First-principles data

DD-r²SCAN predicts that the Be(Al)-Y(Al) associate in 2H-aluminum nitride (energetically preferred configuration in each charge state) (remark: its two charges lie on unlike sites or axes; not checked against measurements) has an ε(0/−1) − Ev of 1.67 eV, a rate of change with pressure of ET − EV for the (0/-1) level of 10 meV/GPa and a ∂(E_CBM − ε(0/-1))/∂P of 34 meV/GPa.

DD-r²SCAN gives N on O's site next to S on O's site in wurtzite ZnO (space group P63mc) (in its lowest form at each charge) (remark: its two charges lie on unlike sites or axes; not checked against measurements) an ε(+1/0) − Ev of 1.15 eV, a rate of change with pressure of ET − EV for the (+1/0) level of -10 meV/GPa and a ∂(E_CBM − ε(+1/0))/∂P of 25 meV/GPa.